First-principles data

| compound | space group | system | functional | remark | result |
|---|---|---|---|---|---|
| an extra Rh atom in amorphous GeSe | - | charge +1, mean over cells | r²SCAN | a learned potential made the glass; a saddle is unconfirmed | Bader charge of Rh at the transition state of migration -0.16 e; total magnetic moment at the transition state of migration 0.0 Bohr magnetons; d<sub>NN</sub>(Rh) at the migration transition state 2.36 angstrom; saddle-point strain energy of the amorphous network during migration 1.44 eV |
| clean Rh(111) surface | - | surface Rh atom (bonded to 9 Rh, and to O of the adsorbate; 0.1 Å above the adsorbate-free surface's top heavy atom; one of 3 alike) beside the adsorbed product of the step OMe* → O* + CH3* (earlier: OMe is adsorbed alone), at a coverage of 1.01/nm² | r2SCAN on r2SCAN+rVV10 geometries | the product may have lower forms | ground-state q<sub>Bader</sub>(Rh) 0.19 e; final-state Bader charge of Rh, including the core-hole charge 0.05 e; spread of initial-state Rh 3d5/2 binding-energy shifts over like sites (maximum minus minimum) 0.09 eV |
| cubic trinickel silicide | #221 | vacancy-mediated rhodium diffusion, replacing nickel, with a nickel-site vacancy as its partner | r²SCAN | - | net atomic charge of Rh from Bader analysis, lowest-energy state -0.66 e; Rh magnetic moment in the lowest-energy configuration 0.05 Bohr magnetons; relaxation volume Ω<sub>rel</sub> of the lowest-energy state 1.1 Å3; minimum Rh-Si distance in the ground state 2.40 angstrom; minimum Rh-Ni distance in the ground state 2.49 angstrom |
| an extra Rh atom in amorphous SiBCN with 8% H | - | charge 0, mean over cells | r²SCAN | the glass is a bond-switching model; the guest binds to a flaw of the glass in some cells; charge or spin leaves the guest in some cells | Bader atomic charge of Rh at the migration starting point -0.27 e; M<sub>tot</sub> (initial state of migration) 1 Bohr magnetons; d<sub>min</sub>(Rh–X), X = any atom, migration initial state 2.02 angstrom; strain energy of the amorphous host at the initial state of the hop 0.95 eV |
| added Rh atom in a-Sc<sub>2</sub>O<sub>3</sub> | - | total cell charge +1, mean over cells of the lowest-energy site | r²SCAN | a learned potential made the glass | net atomic charge of Rh from Bader analysis 0.44 e; total spin magnetic moment 0.0 Bohr magnetons |
| trigonal Al<sub>3</sub>Ni<sub>2</sub> | #164 | rhodium on the nickel site (RhNi) | r²SCAN | - | q<sub>Bader</sub>(Rh) -3.76 e; magnetic moment on the Rh atom 0 Bohr magnetons; relaxation volume ΔV<sub>rel</sub> 5.4 Å3; d<sub>min</sub>(Rh-Al) 2.46 angstrom; d<sub>min</sub>(Rh-Ni) 2.76 angstrom |
| cubic gold | #225 | vacancy-mediated rhodium diffusion, replacing gold, with a gold-site vacancy as its partner | r²SCAN | - | Bader charge on Rh at the saddle point 0.17 e; magnetic moment of Rh at the transition state 0 Bohr magnetons; saddle-point relaxation volume -6.6 Å3; d<sub>min</sub>(Rh-Au) at the TS 2.67 angstrom |
| orthorhombic iridium monosilicide | #62 | vacancy-mediated rhodium diffusion, solute Rh substituted for Si plus an Si vacancy as the starting pair, whose minimum-energy configuration has Rh on the Ir site, b < a < c | r²SCAN | - | net atomic charge of Rh from Bader analysis, lowest-energy state -0.60 e; Rh magnetic moment in the lowest-energy configuration 0 Bohr magnetons; relaxation volume Ω<sub>rel</sub> of the lowest-energy state -4.8 Å3; minimum Rh-Si distance in the ground state 2.33 angstrom; minimum Rh-Ir distance in the ground state 2.50 angstrom |
| tetragonal niobium trialuminide | #139 | vacancy-mediated rhodium diffusion, replacing aluminum, with an aluminum-site vacancy as its partner | r²SCAN | - | net atomic charge of Rh from Bader analysis, lowest-energy state -2.57 e; Rh magnetic moment in the lowest-energy configuration 0 Bohr magnetons; relaxation volume Ω<sub>rel</sub> of the lowest-energy state -1.9 Å3; minimum Rh-Al distance in the ground state 2.62 angstrom; minimum Rh-Nb distance in the ground state 2.90 angstrom |
| orthorhombic dimolybdenum carbide | #60 | rhodium on the carbon site (RhC) | r²SCAN | - | q<sub>Bader</sub>(Rh) -0.97 e; magnetic moment on the Rh atom 0 Bohr magnetons; relaxation volume ΔV<sub>rel</sub> 13.6 Å3; d<sub>min</sub>(Rh-Mo) 2.28 angstrom |
| added Rh atom in a-Al<sub>2</sub>SiO<sub>5</sub> | - | in charge state 0, mean value across supercells | r²SCAN | a learned potential made the glass | Bader charge of Rh at the transition state of migration -0.15 e; total magnetic moment at the transition state of migration 1 Bohr magnetons; d<sub>NN</sub>(Rh) at the migration transition state 2.12 angstrom; saddle-point strain energy of the amorphous network during migration 1.22 eV |